First-principles data

Within PBEsol, the band of the O-H stretch of weakly hydrogen-bonded OH bonded to Ga (one mode per cell) at the reacting site after the step O-ZrCl3* + H2O → O-ZrCl2(OH)* + HCl (earlier: ZrCl4 binds at O-H and loses Cl as HCl) on a-InGaZnO4 (6.9 OH/nm²) (computational cell 1.2 nm² in area) (remark: such values missed their lab check in r2SCAN+rVV10; one small patch, and a learned potential made the glass; other bonds also changed, which the equation doesn't show; the product may have lower forms) is found to have a harmonic wavenumber of 3441 cm^-1.

The band of the in-plane vibration of H bonded to three Mo (mixed with the up-and-down vibration of H bonded to three Mo; the higher in wavenumber of 2 such; one mode per cell) at the reacting site after the step H2O → OH* + H* (H2O dissociates at a bond to H) on (2×1)-O on Mo(110), 0.5 ML, threefold hollow adsorption (computational cell 1.1 nm² in area) was studied in r2SCAN+rVV10 (remark: such values missed their lab check in r2SCAN+rVV10; the product may have lower forms), where its harmonic wavenumber equals 858 cm^-1 and its harmonic freq. (deuterated, H → D) equals 608 cm^-1.

Within rev-vdW-DF2, the band of the O-H stretch of weakly hydrogen-bonded OH bonded to Si (mixed with the O-H stretch of hydrogen-bonded OH bonded to Si; one mode per cell) at the reacting site before the step O-H* + O-Si(nPr)Cl2* → (O)2Si(nPr)Cl* + HCl (earlier: Si(nPr)Cl3 binds at O-H and loses Cl as HCl) on amorphous SiO2 with 4.1 OH per nm² (1.5 nm² cell) (remark: such values missed their lab check in r2SCAN+rVV10; one small patch, and a learned potential made the glass) is found to have a harmonic wavenumber of 3571 cm^-1.

Within r2SCAN, the F_i–B_Ga complex in wurtzite GaN (charge -1, C3v symmetry, local vibrational mode: the 3rd highest of 7, mostly of atoms other than the defect's F and B, 2-fold degenerate) is found to have a harmonic wavenumber of 794 cm^-1 and a harmonic frequency from the reduced set of displacements used to compare functionals of 796 cm^-1.

The band of the antisymmetric Si-C stretch of CH3 bonded to Si (2 modes per cell) at the reacting site after the step C-H* + SiMe3(NMe2) → C-SiMe3* + HNMe2 on hydrogen-terminated diamond (111) surface with one H on each surface C (computational cell 0.9 nm² in area) was studied in PBEsol (remark: the product may have lower forms), where its intensity-weighted centroid of the harmonic frequencies equals 644 cm^-1.

Within RPBE at r2SCAN's lattice, the Se_P–P_In complex in ZB InP (charge +1, C3v symmetry, local vibrational mode: the highest of 5, 2-fold degenerate) is found to have a harmonic wavenumber for a supercell of 64 lattice sites with single-k-point sampling of 387 cm^-1.

Ti on Mo's site next to interstitial H in 2H-MoS2 (P63/mmc) (2H polytype, at the measured lattice, charge -1, Cs symmetry, local vibrational mode: the highest of 3, mainly a stretch of S-H) was studied in RPBE (remark: the structure may be metastable in r2SCAN), where its harmonic wavenumber equals 2459 cm^-1.

Within RPBE at r2SCAN's lattice, Si on Hf's site next to interstitial O in HfZrO4 (Pc) (polar orthorhombic phase, Hf and Zr in alternate (001) planes, charge +2, at a 4-fold site of O, C1 symmetry, local vibrational mode: the highest of 5, mainly a stretch of O-O) (remark: its lab check passed, but had no case like this) is found to have a harmonic wavenumber of 911 cm^-1.

The N_O–Al_Sc complex in cubic Sc2O3 (charge +4, C1 symmetry, local vibrational mode: the highest of 6 found about its light atoms) was studied in PBEsol at r2SCAN's lattice (remark: its lab check passed, but had no case like this), where its harmonic wavenumber equals 1231 cm^-1.

The band of the O-H stretch of OH bonded to two Al (the lower in wavenumber of 2 such; 2 modes per cell) at the reacting site before the step O-H* + HfBr4 → O-HfBr3* + HBr on hydroxylated (0001) surface of α-Al2O3 at a bridging OH coverage of 15.3 nm⁻² (computational cell 1.4 nm² in area) was studied in PBEsol (remark: such values missed their lab check in r2SCAN+rVV10), where its intensity-weighted centroid of the harmonic frequencies equals 3674 cm^-1.

The band of the Mo-N stretch of N bonded to Mo and Si (mixed with the Si-N stretch of N bonded to Mo and Si; twist of NH2 bonded to two Si; one mode per cell) at the reacting site after the step N-H* + MoF6 → N-MoF5* + HF on NH2/NH-terminated β-Si3N4(0001) (6.0 NH2 nm⁻², 6.0 NH nm⁻²) (computational cell 1.5 nm² in area) was studied in rev-vdW-DF2 (remark: such values missed their lab check in r2SCAN+rVV10; other bonds also changed, which the equation doesn't show; the product may have lower forms), where its harmonic wavenumber equals 1069 cm^-1.

Within r2SCAN+rVV10, the band of the antisymmetric C-H stretch of CH3 bonded to C (mixed with the symmetric C-H stretch of CH2 bonded to C and Rh; the 2nd highest in wavenumber of 3 such; one mode per cell) at the reacting site after the step ZnEt2 → ZnEt* + Et* on pristine Rh(111) slab (computational cell 1.0 nm² in area) (remark: such values missed their lab check in r2SCAN+rVV10; the product may have lower forms) is found to have a harmonic wavenumber of 2994 cm^-1, an anharmonic wavenumber estimated from a Morse potential of 2854 cm^-1 and a harmonic freq. (deuterated, H → D) of 2209 cm^-1.

The O_i–S_Ge complex in diamond-cubic Ge (at the measured lattice, charge +2, Cs symmetry, local vibrational mode: the highest of 3, an asymmetric Ge-O-Ge stretch) was studied in RPBE, where its harmonic wavenumber for a supercell of 64 lattice sites with single-k-point sampling equals 791 cm^-1.

Within r2SCAN+rVV10, the band of the antisymmetric Hf-O stretch of OH bonded to two Hf (mixed with the Hf-O stretch of O bonded to two Hf; the lower in wavenumber of 2 such; 2 modes per cell) at the reacting site after the step O-HfCl3* + H2O → O-HfCl2(OH)* + HCl (earlier: HfCl4 binds at O-H and loses Cl as HCl) on a-HfO2 (6.7 OH/nm²) (computational cell 1.2 nm² in area) (remark: such values missed their lab check in r2SCAN+rVV10; one small patch, and a learned potential made the glass; the product may have lower forms; less sure, as it couples to atoms that were held) is found to have an intensity-weighted centroid of the harmonic frequencies of 434 cm^-1 and a harmonic freq. (deuterated, H → D) of 397 cm^-1.

Within r2SCAN+rVV10, the band of the Mo-Cl stretch of Cl bonded to Mo (mixed with the torsion of OH bonded to Si; skeletal bend at Mo bonded to Cl and three O; one mode per cell) at the reacting site after the step O-H* + MoO2Cl2 → O-MoO2Cl* + HCl on Si(111), with one OH on each top Si atom (1.2 nm² cell) (remark: an idealized termination; the product may have lower forms) is found to have a harmonic wavenumber of 457 cm^-1 and a harmonic freq. (deuterated, H → D) of 452 cm^-1.

Within PBEsol, the band of the Ir-H stretch of IrH bonded to 9 Ir (one mode per cell) at the reacting site before the step Et* + H* → C2H6 (earlier: C2H6 dissociates at a bond to H) on bare Ir(111) (1.0 nm² cell) (remark: such values missed their lab check in r2SCAN+rVV10) is found to have a harmonic wavenumber of 2175 cm^-1.